CaGa₂GeN₄ (space group I-42m) | r2SCAN with the gap of HSE06, with independent particles | max. principal RI (λ = 532 nm) 2.39
CuO₃Ta (space group C2/m) | r2SCAN with the gap of HSE06, with independent particles | max. principal RI (λ = 532 nm) 2.38
Sr2MgWO6 (space group I4/m) | r2SCAN with the gap of HSE06, with independent particles | max. principal RI (λ = 532 nm) 2.10